Simulation summary

In2AsPS6 (Pmmm)
functional: optPBE-vdW
m_e*: 0.63 m_0

Mg2Cd2S3Se (Cmm2)
functional: DFT (LDA)
m_e*: 0.18 m_0

Sr3Hf2S7 (I4/mmm)
functional: SCAN+rVV10
m_e*: 0.26 m_0

palmierite-type Ba3Nb2O8, +1% biaxial strain parallel to (0001), zero out-of-plane strain
functional: revTPSS
m_e*: 0.43 m_0

hexagonal RbSrSb (P63/mmc)
functional: HSE12
m_e*: 0.37 m_0

hcp argon
functional: r²SCAN+rVV10
m_e*: 0.54 m_0
observed: Ar (solid, Fm-3m): electron mass = 0.5 m_e (from Wannier series of Xe impurity, impurity exciton spectra)

monoclinic C6H8N2O2 (P21/c)
functional: HSE06+D3(BJ)
m_e*: 2.49 m_0

monoclinic C8H6N2S6 (P21/c), pressure: 1 GPa
functional: DFT-r2SCAN
m_e*: 0.66 m_0

cubic NaBaTiBiO6 (F-43m), (001) plane strained biaxially by +1%
functional: BLYP
remark: doubtful
m_e*: 0.34 m_0

YBrClI (P-1), +0.5% uniaxial strain along [010]
functional: rVV10
m_e*: 1.21 m_0

trigonal Mg2GeS4 (P-3m1), lattice parameters set to Mg2SiS4 values
functional: GLLB-SC
m_e*: 0.34 m_0

monoclinic C28H16N2 (C2/c), +1.2% shear, axes [010] and [001]
functional: r²SCAN+D3(BJ)
remark: doubtful
m_e*: 4.25 m_0

C4H8N2O4 (C2/m), +3.6% shear strain between [100] and [010]
functional: GLLB-SC
remark: doubtful
m_e*: 2.28 m_0

rhombohedral MgLa2SiO6 (R-3), (0001) plane strained biaxially by -3.6%
functional: DFT-HSE06
m_e*: 0.50 m_0

cubic SnC2N4 (Pn-3m)
functional: DFT-r2SCAN
m_e*: 1.15 m_0

triclinic C6H8F4Hg2N2 (P-1)
functional: r²SCAN+D4
remark: doubtful
m_e*: 1.35 m_0

rhombohedral SnTiO3 (R-3c)
functional: TASK
remark: doubtful
m_e*: 0.80 m_0

cubic NaBaPbNbO6 (F-43m)
functional: rev-vdW-DF2
m_e*: 0.29 m_0

triclinic C30H12O4 (P-1), pressure: 6 GPa
functional: rVV10
m_e*: 1.97 m_0

monoclinic ordered Mg0.5Zn0.25Hg0.25S0.25Se0.75 (Pm)
functional: optB88-vdW
m_e*: 0.11 m_0

Ba4Ti3O10 (I4/mmm), on the lattice of Ba4Ge3O10
functional: DFT-PBEsol
m_e*: 0.61 m_0

rhombohedral Sb2S2Se (R3m)
functional: HSE06+D3(BJ)
m_e*: 0.30 m_0

rhombohedral Sr2BiSbO6 (R-3), pressure: 8 GPa
functional: DFT-r2SCAN
m_e*: 0.49 m_0

trigonal LaLiCdAs2 (P3m1), (0001) plane strained biaxially by +1.5%
functional: DFT-HSE06
m_e*: 0.56 m_0

tetragonal manganese(II) fluoride (MnF2) (P4/nbm)
functional: DFT-HSE06
m_e*: 0.50 m_0

Mg2HfGeO6 (R3)
functional: SCAN
m_e*: 0.49 m_0

4H-silicon carbide (P63mc)
functional: GLLB-SC
m_e*: 0.36 m_0
observed: electron mass = 0.36 m_e (4H, conductivity)

tetragonal niobium pentafluoride (NbF5) (P4/n)
functional: LAK
m_e*: 3.56 m_0

monoclinic MgLi2SiS2Se2 (Pm), Pm ordering, 58% unlike pairs
functional: DFT-r2SCAN
m_e*: 0.44 m_0

K2LiAgPbO4 (Cm), on the lattice of K2NaLiPbO4
functional: DFT-r2SCAN
m_e*: 0.41 m_0

OCl2 (I41/amd), at 1 GPa
functional: EV93
m_e*: 1.09 m_0

triclinic C2H7N3S2 (P-1), pressure: 1 GPa
functional: r²SCAN+rVV10
m_e*: 1.47 m_0